First-principles data

r2SCAN run on Sn-doped m-Hf₀.₅Zr₀.₅O₂ (space group P21/c), 6.25 cat.% Sn, with uncompensated O vacancies at 1.56% of O sites, unstressed, disorder represented by a single Hf₁₅Zr₁₅Sn₂O₆₃ quasirandom cell (remark: not checked against measurements) finished: energy relative to the polar o-phase (Pca2_1) = -40.2 meV per formula unit
r2SCAN run on HfO₂:Gd,Ce (P21/c monoclinic), Gd on 12.5% and Ce on 6.25% of cation sites, compensating vacancies on 3.12% of O sites, unstressed, disorder represented by a single Hf₂₆Gd₄Ce₂O₆₂ quasirandom cell (remark: not checked against measurements; the polar phase is strongly distorted) finished: energy relative to the polar o-phase (Pca2_1) = -5.2 meV per formula unit
HSE06 on r²SCAN+rVV10 geometries run on antipolar orthorhombic (Pbca) HfO2 with Sn on 18.8% of the cation sites, stress-free, one quasi-random Hf26Sn6O64 cell (remark: not checked against measurements) finished: energy relative to the polar o-phase (Pca2_1) = -2.8 meV per formula unit
HSE06 on r²SCAN+rVV10 geometries run on tetragonal (P42/nmc) Hf0.5Zr0.5O2 with Ga on 6.25% of the cation sites, Sc on 6.25% of the cation sites and compensating vacancies on 3.12% of the O sites, stress-free, one quasi-random Hf14Zr14Ga2Sc2O62 cell (remark: the same calculation in r2SCAN+rVV10 missed its lab check; a more distorted form of the stress-free polar phase is lower) finished: energy relative to the polar o-phase (Pca2_1) = -13.3 meV per formula unit
LDA run on antipolar Pbca phase of Hf₀.₅Zr₀.₅O₂ with 12.5% cation-site Nb and 6.25% anion-site N substitution, unstressed, disorder represented by a single Hf₁₄Zr₁₄Nb₄O₆₀N₄ quasirandom cell (remark: not checked against measurements) finished: energy relative to the polar o-phase (Pca2_1) = -7.0 meV per formula unit
r²SCAN+rVV10 run on monoclinic ZrO₂, space group P21/c, with Lu on 12.5% and Nb on 12.5% of cation sites, unstressed, disorder represented by a single Zr₂₄Lu₄Nb₄O₆₄ quasirandom cell (remark: not checked against measurements) finished: energy relative to the polar o-phase (Pca2_1) = -22.9 meV per formula unit
LDA run on antipolar orthorhombic Hf₀.₅Zr₀.₅O₂ (Pbca) with 6.25 cat.% Al, 3.12 cat.% Si and charge-compensating oxygen vacancies (1.56% of O sites), unstressed, disorder represented by a single Zr₁₅Hf₁₄Al₂SiO₆₃ quasirandom cell (remark: not checked against measurements; the polar phase is strongly distorted) finished: energy relative to the polar o-phase (Pca2_1) = 12.4 meV per formula unit
PBEsol run on monoclinic (P21/c) Hf0.5Zr0.5O2 with Pb on 9.38% of the cation sites and compensating vacancies on 4.69% of the O sites, stress-free, one quasi-random Zr15Hf14Pb3O61 cell (remark: not checked against measurements) finished: energy relative to the polar o-phase (Pca2_1) = -14.8 meV per formula unit
LDA run on monoclinic (P21/c) Hf0.25Zr0.75O2 with uncompensated vacancies on 1.56% of the O sites, stress-free, one quasi-random Zr24Hf8O63 cell (remark: not checked against measurements) finished: energy relative to the polar o-phase (Pca2_1) = -35.0 meV per formula unit
r²SCAN+rVV10 run on monoclinic ZrO₂, space group P21/c, with In on 12.5% and Ta on 12.5% of cation sites, unstressed, disorder represented by a single Zr₂₄In₄Ta₄O₆₄ quasirandom cell (remark: not checked against measurements) finished: energy relative to the polar o-phase (Pca2_1) = -23.6 meV per formula unit
PBEsol run on monoclinic Hf₀.₅Zr₀.₅O₂, space group P21/c, with Gd on 3.12% and Ta on 3.12% of cation sites, unstressed, disorder represented by a single Hf₁₅Zr₁₅GdTaO₆₄ quasirandom cell (remark: not checked against measurements) finished: energy relative to the polar o-phase (Pca2_1) = -52.0 meV per formula unit
r²SCAN+rVV10 run on In/Nb-codoped ZrO₂ in the antipolar Pbca phase, 3.12 cation% In and 3.12 cation% Nb, unstressed, disorder represented by a single Zr₃₀InNbO₆₄ quasirandom cell (remark: not checked against measurements) finished: energy relative to the polar o-phase (Pca2_1) = -14.0 meV per formula unit